compound, system, method, remark, C_Q (e²qQ/h) of ¹⁷O [MHz], asymmetry ηQ of the quadrupole coupling tensor
a-GaZnO (Ga:Zn = 1:1), "O atom (bonded to 1 Ga and 2 Zn; 3.81 Å from the defect) at interstitial H (charge -1; as a hydroxyl; nearest metals Zn at 2.4 Å, Ga at 2.4 Å, Zn at 2.4 Å, Zn at 2.6 Å and Ga at 3.2 Å)", DFT-r2SCAN, "such values missed their lab check; a learned potential made the glass; metals trap two of the electrons; includes a lasting rearrangement of the glass; the sign means little, as η is near 1", 5.15, 0.93
a-InGaZnO (In:Ga:Zn = 1:1:4), "O atom (bonded to 2 In and 2 Zn; 3.86 Å from the defect) at interstitial H (charge +1; as a hydroxyl; nearest metals Zn at 2.4 Å, Ga at 2.4 Å, Zn at 2.6 Å, In at 2.7 Å and Ga at 3.3 Å)", DFT-r2SCAN, such values missed their lab check; a learned potential made the glass; includes a lasting rearrangement of the glass, -1.66, 0.88